At the r2SCAN ΔSCF level, an In atom (with a share of the trapped electrons; neighbours O at 2.07, 2.22 and 2.26 Å; nearest metal In at 2.81 Å; 4.02 Å from the defect) at an O vacancy holding one H (charge -1; as H on metal; the missing O was bonded to 2 Ga and 1 Zn; nearest metals Ga at 1.8 Å, Zn at 2.0 Å, Ga at 2.8 Å, Zn at 3.1 Å and Zn at 3.6 Å) in amorphous InGaZnO4 of low density (5.24 g/cm³) (remark: not checked against measurements; a learned potential made the glass; it may ionize in a larger cell; metals trap two of the electrons, and in HSE06 such forms are almost never as stable as charge +1; without the cell's charged background, about 0.2 eV higher per unit of positive charge) shows an In 3d core-level binding energy shift relative to the In average in the defect-free film of -0.54 eV.